Compound & System & Theory & Result \\
\hline
GaAs(110) + 1.5 H/nm² (adsorbed on the bare surface) & in-plane supercell area: 1.35 nm2 & r2SCAN+rVV10 & mean Bader charge before modification of surface Ga bonded to 1 H of the added atoms 0.68 e; post-modification mean Bader charge of surface Ga bound to 1 added H 0.86 e; mean Ga–As back-bond length before modification, for back bonds that stay intact, surface Ga bonded to 1 of the added H 2.416 Å; average backbond length to As after the modification for surface Ga bound to 1 of the added H (intact backbonds only) 2.482 Å \\
clean Au(100) surface after uptake of 3.0 F atoms/nm² & in-plane supercell area: 1.34 nm2 & r2SCAN+rVV10 & mean Bader charge before modification of surface Au bonded to 1 F of the added atoms -0.05 e; post-modification mean Bader charge of surface Au bound to 1 added F 0.22 e; initial mean bond distance to back-bonded Au neighbours, intact bonds, for surface Au that takes up 1 added F 2.891 Å; post-modification average Au–Au back-bond distance (unbroken bonds) at surface Au sites with 1 added F 2.951 Å \\